Calculated properties

AM05 run on Ag₄Zn(100) (C2/m), 9.5 Å slab finished: density of states within about 0.2 eV of the Fermi energy = 0.284 states/eV per atom
HISS run on Ag₄Zn₃ (I4/mmm) finished: density of states within about 0.2 eV of the Fermi energy = 0.197 states/eV per atom
r²SCAN+SOC run on Sc₃Te₂S₂(110) (C2/m), 10.7 Å slab finished: density of states within about 0.2 eV of the Fermi energy = 0.267 states/eV per atom
r²SCAN+rVV10+SOC run on Ag₂CuIn₄(001) (C2/m), 5.4 Å slab finished: density of states within about 0.2 eV of the Fermi energy = 0.518 states/eV per atom
PBEsol run on Zr₄TiZn(110) (P4/mmm), 8.7 Å slab finished: density of states within about 0.2 eV of the Fermi energy = 1.467 states/eV per atom
HSE06 run on Zr3Ir2AuAl3 (P-62m), (10-10) surface, 12.6 Å film finished: density of states within about 0.2 eV of the Fermi energy = 0.390 states/eV per atom
HSE06 run on Zr₂ZnAl (I4/mmm) finished: density of states within about 0.2 eV of the Fermi energy = 0.615 states/eV per atom, average Fermi velocity = 4.350 10⁵ m/s
HISS run on LaScRhSi₂ (I4̄m2) finished: density of states within about 0.2 eV of the Fermi energy = 0.371 states/eV per atom
PBEsol run on ZrTa5C6 (Cmmm), (010) surface, 6.7 Å film finished: density of states within about 0.2 eV of the Fermi energy = 0.353 states/eV per atom
PBEsol run on PtAuGa₂(010) (Pmc2₁), 12.7 Å slab finished: density of states within about 0.2 eV of the Fermi energy = 0.248 states/eV per atom
HSE06 run on Ba3Zn4Ge2 (C2/m), (110) surface, 8.2 Å film finished: density of states within about 0.2 eV of the Fermi energy = 0.469 states/eV per atom
HSE06 run on beta-uranium disilicide (P6/mmm) (remark: doubtful: the cells may be in different spin or electronic states, so their differences needn't come from the stated change) finished: density of states within about 0.2 eV of the Fermi energy = 0.427 states/eV per atom, spin polarization P close to the Fermi level = -19.26 %, max. atomic spin moment ms = 2.079 μB